r2SCAN predicts that Zn on the Al site (4-fold site) in TiAl4O8 in No. 12 (substituted fraction x = 1/12) has a unit-cell parameter a of 11.80 angstrom, a b-axis lattice constant of 2.943 angstrom, a c-axis lattice parameter of 9.295 angstrom, a ⟨d⟩ from the doped site to its 4 NNs of 1.911 angstrom and a relative change in mean atomic volume of 1.312 %.
HSE06 predicts that W on the Mo site in MoRb2O2S2 in No. 15 (substituted fraction x = 1/4) has a unit-cell parameter a of 11.93 angstrom, a b-axis lattice constant of 7.356 angstrom, a c-axis lattice parameter of 10.35 angstrom, a ⟨d⟩ from the doped site to its 2 NNs of 1.751 angstrom and a relative change in mean atomic volume of 0.151 %.
r2SCAN gives Sn on the Si site (6-fold site) in Zr10Si7 in No. 162 (substituted fraction x = 1/21) a unit-cell parameter a of 8.130 angstrom, a c-axis lattice parameter of 5.681 angstrom, a ⟨d⟩ from the doped site to its 6 NNs of 2.739 angstrom and a relative change in mean atomic volume of 0.987 %.
r2SCAN gives N on the S site in TaRb2SCl5 in No. 107 (substituted fraction x = 1/4) a unit-cell parameter a of 7.043 angstrom, a c-axis lattice parameter of 10.30 angstrom, a mean distance between the dopant and the closest atom of 1.766 angstrom and a relative change in mean atomic volume of -1.183 %.
PBEsol predicts that Al on the In site in InBa2SbSe5 in No. 4 (16.7% Al doping) has a unit-cell parameter a of 4.261 angstrom, a b-axis lattice constant of 12.99 angstrom, a c-axis lattice parameter of 9.671 angstrom, a ⟨d⟩ from the doped site to its 4 NNs of 2.430 angstrom and a relative change in mean atomic volume of -0.439 %.
r2SCAN gives La on the Ba site in ZnNiPdBa in No. 160 (substituted fraction x = 1/8) a unit-cell parameter a of 4.341 angstrom, a c-axis lattice parameter of 16.09 angstrom, a ⟨d⟩ from the doped site to its 14 NNs of 3.396 angstrom and a relative change in mean atomic volume of -1.868 %.
r2SCAN gives Be on the Ga site in chalcopyrite GaCuSe2 in No. 122 (substituted fraction x = 1/10) a unit-cell parameter a of 5.587 angstrom, a c-axis lattice parameter of 11.01 angstrom, a ⟨d⟩ from the doped site to its 4 NNs of 2.260 angstrom and a relative change in mean atomic volume of -1.538 %.
HSE06 gives GaKPo2 in No. 140 a unit-cell parameter a of 8.855 angstrom, a c-axis lattice parameter of 7.188 angstrom, a crystallographic density Dx of 6.208 g cm⁻³, an average nearest-neighbor distance of 2.965 angstrom and a closest atom–atom distance of 2.755 angstrom.
r2SCAN predicts that Sb substituting for Sn (next to 3 In, 4 Ni and 2 Rh) in RhNi5In3Sn3 in Pmm2 (1 in 6) has a unit-cell parameter a of 4.379 angstrom, a b-axis lattice constant of 5.232 angstrom, a c-axis lattice parameter of 9.141 angstrom, a ⟨d⟩ from the doped site to its 9 NNs of 2.811 angstrom and a relative change in mean atomic volume of 0.134 %.
r2SCAN predicts that W substituting for Hf (3-fold site) in Hf8CN4 in R-3m (1 in 32) has a unit-cell parameter a of 6.397 angstrom, a c-axis lattice parameter of 15.75 angstrom, a ⟨d⟩ from the doped site to its 3 NNs of 2.219 angstrom and a relative change in mean atomic volume of -0.699 %.
r2SCAN gives Se substituting for Sn in Cu2ZnSnS4 in I-42m (1 in 4) a unit-cell parameter a of 5.398 angstrom, a c-axis lattice parameter of 10.87 angstrom, a ⟨d⟩ from the doped site to its 4 NNs of 2.487 angstrom and a relative change in mean atomic volume of -0.057 %.
r2SCAN predicts that Zn6S2Se3Te in No. 115 has a unit-cell parameter a of 4.006 angstrom and a c-axis lattice parameter of 16.85 angstrom.
r2SCAN predicts that BiSn2Au3 in No. 11 has a unit-cell parameter a of 7.374 angstrom, a b-axis lattice constant of 4.205 angstrom, a c-axis lattice parameter of 9.593 angstrom, a crystallographic density Dx of 12.00 g cm⁻³, an average nearest-neighbor distance of 2.829 angstrom and a ∠(a, c) of the conventional cell of 105.2 deg.
r2SCAN+D3(BJ) gives Sc on the Sn site in 1T-SnS2 (substituted fraction x = 1/9) a unit-cell parameter a of 3.681 angstrom, a c-axis lattice parameter of 5.736 angstrom, a ⟨d⟩ from the doped site to its 6 NNs of 2.589 angstrom and a relative change in mean atomic volume of -2.518 %.
r2SCAN gives Nb5Ta2Ti in No. 139 a unit-cell parameter a of 4.662 angstrom and a c-axis lattice parameter of 13.18 angstrom.
r2SCAN predicts that Ni2PdPtSi2 in No. 99 has a unit-cell parameter a of 3.544 angstrom, a c-axis lattice parameter of 6.018 angstrom, a crystallographic density Dx of 10.44 g cm⁻³, an average nearest-neighbor distance of 2.319 angstrom and a Pd–neighbour distance averaged over the 13 closest atoms of 2.774 angstrom.
r2SCAN gives NiZn2O4 in Imma a unit-cell parameter a of 5.752 angstrom, a b-axis lattice constant of 5.778 angstrom and a c-axis lattice parameter of 8.512 angstrom.
PBEsol predicts that GaZn8Mg3 in No. 8 has a unit-cell parameter a of 8.898 angstrom, a b-axis lattice constant of 5.137 angstrom and a c-axis lattice parameter of 8.873 angstrom.
r2SCAN predicts that Sn3Ag7Pd5Sb in No. 6 has a unit-cell parameter a of 5.901 angstrom, a b-axis lattice constant of 4.706 angstrom and a c-axis lattice parameter of 10.14 angstrom.
r2SCAN+D3(BJ) predicts that As substituting for S (site 2 of 5) in W2MoS5Te in P3m1 (1 in 20) has a unit-cell parameter a of 3.242 angstrom, a c-axis lattice parameter of 18.77 angstrom, a ⟨d⟩ from the doped site to its 3 NNs of 2.538 angstrom and a relative change in mean atomic volume of -0.439 %.
r2SCAN gives Li on the Mg site in antiperovskite Co3MgC (substituted fraction x = 1/8) a unit-cell parameter a of 3.744 angstrom, a ⟨d⟩ from the doped site to its 12 NNs of 2.609 angstrom and a relative change in mean atomic volume of -0.790 %.
As measured, Ni3Ta (I4/mmm) has a = 3.627, c = 7.455 Å (D022). r2SCAN gives D022 Ni3Ta a unit-cell parameter a of 3.598 angstrom, a c-axis lattice parameter of 7.419 angstrom, a crystallographic density Dx of 12.35 g cm⁻³, an average nearest-neighbor distance of 2.544 angstrom and a closest atom–atom distance of 2.544 angstrom.
r2SCAN gives P on the O site (site 2 of 3) in Hf2Sr3O7 in No. 68 (substituted fraction x = 1/14) a unit-cell parameter a of 5.762 angstrom, a b-axis lattice constant of 22.10 angstrom, a c-axis lattice parameter of 5.758 angstrom, a mean distance between the dopant and the closest atom of 2.603 angstrom and a relative change in mean atomic volume of 4.972 %.
r2SCAN predicts that NbZr5C5 in No. 12 has a unit-cell parameter a of 10.41 angstrom, a b-axis lattice constant of 4.662 angstrom and a c-axis lattice parameter of 6.609 angstrom.
r2SCAN predicts that Mg on the P site (site 2 of 5) in BeP2 in No. 15 (substituted fraction x = 1/32) has a unit-cell parameter a of 10.10 angstrom, a b-axis lattice constant of 10.12 angstrom, a c-axis lattice parameter of 7.976 angstrom, a ⟨d⟩ from the doped site to its 4 NNs of 2.543 angstrom and a relative change in mean atomic volume of 1.652 %.
r2SCAN gives ordered In0.75Al0.25As in No. 160 a unit-cell parameter a of 4.242 angstrom and a c-axis lattice parameter of 83.20 angstrom.
r2SCAN gives vanadium on the Zr site (4-fold site) in AlNi4Zr5 in No. 83 (substituted fraction x = 1/15) a unit-cell parameter a of 7.164 angstrom, a c-axis lattice parameter of 3.269 angstrom, a ⟨d⟩ from the doped site to its 4 NNs of 2.799 angstrom and a relative change in mean atomic volume of -1.324 %.
r2SCAN predicts that In on the Ga site in Ga2MgSiN4 in No. 121 (substituted fraction x = 1/10) has a unit-cell parameter a of 4.565 angstrom, a c-axis lattice parameter of 8.547 angstrom, a ⟨d⟩ from the doped site to its 4 NNs of 2.117 angstrom and a relative change in mean atomic volume of 1.685 %.
r2SCAN predicts that ordered AgBr0.75I0.25 in No. 121 has a unit-cell parameter a of 6.327 angstrom and a c-axis lattice parameter of 12.63 angstrom.
r2SCAN gives Sb on the Te site (site 2 of 2) in Cd7S2Se3Te2 in No. 8 (substituted fraction x = 1/6) a unit-cell parameter a of 7.534 angstrom, a b-axis lattice constant of 4.349 angstrom, a c-axis lattice parameter of 25.31 angstrom, a ⟨d⟩ from the doped site to its 4 NNs of 2.747 angstrom and a relative change in mean atomic volume of -0.216 %.
r2SCAN predicts that Zn5La4Ca in No. 123 has a unit-cell parameter a of 3.747 angstrom, a c-axis lattice parameter of 18.63 angstrom, a crystallographic density Dx of 5.858 g cm⁻³, an average nearest-neighbor distance of 3.230 angstrom and a closest atom–atom distance of 3.222 angstrom.
r2SCAN gives VW3CN3 in P3m1 a unit-cell parameter a of 2.851 angstrom, a c-axis lattice parameter of 11.23 angstrom, a crystallographic density Dx of 13.79 g cm⁻³, an average nearest-neighbor distance of 2.152 angstrom and a closest atom–atom distance of 2.120 angstrom.